Simulation summary

Within r2SCAN (VASP), Te on Ag's site at the coherent twin boundary on (111) in Ag [Fm-3m] (relative to its site in the bulk) (remark: not checked against measurements) is found to have a site energy (0.0 Å from the fault's middle, in hexagonal stacking) of -0.031 eV, a site energy (2.4 Å from the fault's middle, in cubic stacking) of -0.028 eV and a site energy (4.8 Å from the fault's middle, in cubic stacking) of -0.002 eV.